ωB97X-D3(BJ) predicts that the reactant complex of the gas-phase protolysis Sn(CH3)3F + HF → Sn(CH3)2F2 + CH4 (singlet) has a r_Sn–C (bond cleaved in the reaction) of 2.11 angstrom, a tin-carbon bond order from Mayer analysis for the bond that the reaction breaks of 1.07, a r_H–F (bond cleaved in the reaction) of 0.96 angstrom, a hydrogen-fluorine bond order from Mayer analysis for the bond that the reaction breaks of 0.88, a separation of the tin and fluorine atoms between which the reaction forms a bond of 3.37 angstrom and a Mayer bond order of the new Sn–F bond made by the reaction of 0.06.